Simulation summary

Task: estimate the PET-MAD-S 1.6+D3(BJ) (machine-learned potential) result for GaAl2In2BP6 (Cm, No. 8).
Answer: average volume per atom 20 A^3/atom